* orthorhombic ZrGe (zirconium germanide) [Cmcm]: DFT-PBEsol lowest optical phonon at the zone centre (negative if imaginary) 102.6 cm⁻¹
* trigonal intermetallic Pd₉Mg₂Cd [P3̄m1]: SevenNet-0 (machine-learned potential) volume 16.0 Å³ per atom
* hexagonal intermetallic TiWPt₆ [P6̄m2]: PBEsol+DMFT largest lasting moment of a d shell in the paramagnet 0.084 μB, largest instantaneous moment of a d shell 1.563 μB, mass enhancement of the quasiparticles 1.033
* tetragonal LaRhAs (lanthanum rhodium arsenide) [I4₁md], (001) biaxial strain, ε = -1.5%: rVV10 density of states within about 0.2 eV of the Fermi level 0.549 states/eV per atom
* tetragonal Ti₂As (titanium arsenide) [P4/nmm]: DFT-r2SCAN volume 15.9 Å³ per atom
* monoclinic In₃Ca₃S₃I₂Cl [Cm]: rVV10 computed band gap 1.84 eV
* half-Heusler BiPtLu [F4̄3m]: PET-OMAD-S (machine-learned potential) volume 23.8 Å³ per atom
* BePb3S2Te2 [R3m]: SCAN mean electron mass 0.66 electron masses
* trigonal HfWTiN₃ (hafnium tungsten titanium nitride) [P3̄m1], fixed HfZrTiN₃ cell: DFT-HSE06 density of states within about 0.4 eV of the Fermi level 0.402 states/eV per atom
* tetragonal Sc₄AlN₅ (scandium aluminum nitride) [I4/m]: DFT-HSE06 computed band gap 1.31 eV
* monoclinic intermetallic Rh₁₀SnPb [C2/m], uniaxial strain ∥ [100]: -2%: DFT-HSE06 volume 14.6 Å³ per atom
* antiperovskite InSc₃N [Pm3̄m], uniaxial strain ∥ [111]: -3%: mBEEF computed band gap 0.00 eV
* hexagonal Sr₃Ba₃B₂P₂O₆ [P6̄m2]: DFT-r2SCAN mean electron mass 1.00 electron masses
* hexagonal La₂ZnNiSb₂ (lanthanum zinc nickel antimonide) [P6̄m2]: PET-OMat-S (machine-learned potential) bulk modulus 72 GPa
* monoclinic CsHS [P2₁/m]: DFT (LDA) volume 26.4 Å³ per atom
* tetragonal intermetallic NbAg₂Cu [P4/mmm]: DFT-HSE06 net moment 0.82 μB per atom